First-principles data

According to DFT (PBE), cubic MnS [Fm-3m] has a net magnetic moment μ of 2.35 μB/atom.
At the DFT (PBE) level, cubic Fe₃AlCo₄ [Im-3m] shows a net magnetic moment μ of 1.77 μB/atom.
According to DFT (r2SCAN), monoclinic Ni₂CoFe₃(010) surface [C2/m] (3.6 Å thick film) has a net magnetic moment μ of 2.13 μB/atom.
According to DFT (PBE), the (110) surface of Ru2FePb [Fm-3m] (8.8 Å film) has a net magnetic moment μ of 0.95 μB/atom.
At the DFT-LDA level, tetragonal FeCl₂(100) surface [P4₂/mnm] (5.9 Å thick film) (remark: not the ground state) shows a net magnetic moment μ of 1.33 μB/atom.
According to rSCAN, a two-dimensional (2D) nanosheet of monoclinic CrCl₃ (2 monolayers) has a net magnetic moment μ of 0.75 μB/atom.
According to DFT-LDA, L12 Ni₃Pt(111) surface (6.2 Å thick film) has a net magnetic moment μ of 0.61 μB/atom.
At the DFT (PBEsol) level, the (110) surface of L10 NiFe [P4/mmm] (8.7 Å film) shows a net magnetic moment μ of 1.69 μB/atom.
When Pt3Mn (Pm-3m) is measured, the saturation moment per atom is 1.03 μB (Cu3Au type, 77 K). At the DFT (r2SCAN) level, L12 Pt₃Mn shows a net magnetic moment μ of 1.16 μB/atom.
According to r²SCAN+D3(BJ), trigonal WTiNaO₄ [P3m1] has a net magnetic moment μ of 0.10 μB/atom.
At the DFT (PBEsol) level, ThCr2Si2-type Co₂LaP₂(101) surface (7.1 Å thick film) shows a net magnetic moment μ of 0.00 μB/atom.
According to DFT (PBEsol), cubic HgMnCs₂F₆ [Fm-3m] has a net magnetic moment μ of 0.30 μB/atom.
At the DFT (PBEsol) level, cubic NiMg₃K₄F₁₂ [Im-3m] shows a net magnetic moment μ of 0.10 μB/atom.
At the HSE03 level, orthorhombic NbVO₄ [Pmma] shows a net magnetic moment μ of 0.33 μB/atom.
According to rev-vdW-DF2, Fe2AsCl [P4mm] has a net magnetic moment μ of 1.16 μB/atom.
According to DFT (PBE), rhombohedral AgCo(11-20) surface [R-3m] (4.1 Å thick film) has a net magnetic moment μ of 0.93 μB/atom.